First-principles data

ZnRuFeGe (I4/mmm, #139)
functional: PET-OMat-S (machine-learned potential)
remark: doubtful: the cell and its end members may not have kept one structure
energy of mixing from Ru2ZnGe and Fe2ZnGe in the P4/mmm structure: 6.470 meV/atom